{"compound": "tetragonal (P42/nmc) ZrO2 with Mg on 6.25% of the cation sites and compensating vacancies on 3.12% of the O sites", "system": "clamped to the polar phase's (111) plane at -2% biaxial strain, in its own lowest orientation, one quasi-random Zr30Mg2O62 cell", "method": "r2SCAN+rVV10", "in-plane film stress, averaged over the two in-plane directions (tensile > 0) [GPa]": -2.6}